At the HSE06 level, orthorhombic RbPbSnTe2Cl in Pmn21 shows an E_f of -0.90 eV/atom. At the r²SCAN+rVV10 level, NiSbSe in P213 shows an E_f of -0.33 eV/atom.